DFT results

## La6Mn4P4O7 (space group P-4m2)
HSE06 hybrid DFT results
total magnetic moment per atom: 0.00 μ_B/atom

## Ag5Pb2O6 (space group C2, No. 5)
r2SCAN meta-GGA results
density: 8.40 g/cc
energy above the lowest-energy combination of other phases: 81 meV per atom
E_coh per atom: 3.34 eV per atom
density of states at the Fermi energy: 0.10 per eV per atom

## Al3BC (space group Pnma, No. 62)
r2SCAN meta-GGA results
density: 2.86 g/cc
E_coh per atom: 5.11 eV per atom

## MnFe2Au (space group P4/nmm, No. 129)
r2SCAN meta-GGA results
total magnetic moment per atom: 0.00 μ_B/atom

## La2Cu2O5 (space group Pbam, No. 55)
a test of r2SCAN's magnetic order (no splitting calculated) results
average altermagnetic splitting ⟨ΔE⟩ from HSE06: 0.000 eV

## Mn3Sb2Te2 (space group C2/m)
DFT (PBE) results
formation energy per atom: -0.07 eV per atom

## Al8C3N4 (space group R-3m, No. 166)
DFT (PBE) results
density: 3.04 g/cc
energy above the lowest-energy combination of other phases: 102 meV per atom
E_coh per atom: 5.48 eV per atom
density of states at the Fermi energy: 0.10 per eV per atom
lab value: density 3.05 g/cm³

## TaMn4Ni (space group P4/mmm, No. 123)
r2SCAN meta-GGA results
calculated electronic band gap: 0.00 eV

## Li2MgTa2O7 (space group Cm, No. 8)
r2SCAN meta-GGA results
total magnetic moment per atom: 0.00 μ_B/atom

## CaPbMn2O6 (space group Pmn21, No. 31)
r2SCAN+U results
density: 6.81 g/cc
energy above the lowest-energy combination of other phases: 89 meV per atom
density of states at the Fermi energy: 0.23 per eV per atom

## YTiIr (space group P4/nmm, No. 129)
DFT (PBE) results
density: 8.62 g/cc
E_coh per atom: 6.31 eV per atom
density of states at the Fermi energy: 1.39 per eV per atom

## CsBiS2 (space group R-3m, No. 166)
r2SCAN meta-GGA results
V/N: 30.7 A^3/atom

## Sr2As2O3Se2 (space group C2/c, No. 15)
r2SCAN meta-GGA results
calculated minimum direct band gap: 2.16 eV

## Be2UZrN4 (space group I-4, No. 82)
r2SCAN meta-GGA results
V/N: 10.6 A^3/atom

## PdGeTeO6 (space group C2, No. 5)
r2SCAN meta-GGA results
formation energy per atom: -1.07 eV per atom

## MgAg2Zn (space group Fm-3m, No. 225)
DFT (PBE) results
G-modulus: 24 GPa
E: 65 GPa

## HfOsB2 (space group Pnma, No. 62)
r2SCAN meta-GGA results
total magnetic moment per atom: 0.00 μ_B/atom

## Sr2GeP4 (space group I-42d, No. 122)
G0W0 from r2SCAN (with r2SCAN's spin-orbit coupling added) results
calculated minimum direct band gap (G0W0+SOC): 1.48 eV
calculated G0W0+SOC direct–fundamental gap difference: 0.03 eV

## RaMnBiSb (space group I4/mmm, No. 139)
r2SCAN meta-GGA results
density: 7.50 g/cc
E_coh per atom: 3.09 eV per atom
density of states at the Fermi energy: 0.148 per eV per atom

## MnFe2TcO6 (space group Pc), transition: Néel
r2SCAN+U linear response, Monte Carlo results
antiferromagnetic ordering temperature T_N from linear-response exchange parameters: 598 K

## MgBe2As2 (space group P-3m1, No. 164)
PBEsol's harmonic phonons results
zero-point renormalization of the band gap at fixed lattice parameters: -48 meV
band gap renormalization at 300 K (fixed lattice): -57 meV

## LaNiSn (space group Pnma, No. 62)
r2SCAN meta-GGA results
total magnetic moment per atom: 0.00 μ_B/atom

## MgNi2(BO3)2 (space group Pnnm), transition: Néel
r2SCAN+U fit to orders results
mean-field T_N from exchange constants fitted to magnetic orderings: 35 K
Curie-Weiss temperature from energy mapping: -28 K

## Th3Zr2Pt5Sn5 (space group C2, No. 5)
r2SCAN meta-GGA results
density: 11.12 g/cc
energy above the lowest-energy combination of other phases: 38 meV per atom
E_coh per atom: 6.06 eV per atom

## tetragonal rubidium hexaiodostannate
HSE06 hybrid DFT results
calculated minimum direct band gap: 1.38 eV

## NaMnCrF6 (space group P321, No. 150)
r2SCAN+U results
formation energy per atom: -3.04 eV per atom

## cesium iodide (space group P63/mmc, No. 194)
HSE06 hybrid DFT results
total magnetic moment per atom: 0.00 μ_B/atom

## sodium antimony disulfide (space group Pc, No. 7), gap: HSE06, wavelength: 589, thickness: 500
r2SCAN with independent particles and HSE06's gap, at long wavelengths results
long-wavelength refractive index (IPA): 2.89
static birefringence Δn (IPA): 0.478

## Cs2CuNbSe4 (space group Fddd, No. 70)
r2SCAN+rVV10 results
formation energy per atom: -1.15 eV per atom

## Hf2CrRe3 (space group P63/mmc, No. 194)
DFT (PBE) results
V/N: 16.8 A^3/atom

## TlY2Cl7 (space group R3, No. 146)
HSE06 hybrid DFT results
V/N: 30.4 A^3/atom

## Ba2LaSbO6 (space group C2/m, No. 12)
HSE06 hybrid DFT results
calculated electronic band gap: 5.81 eV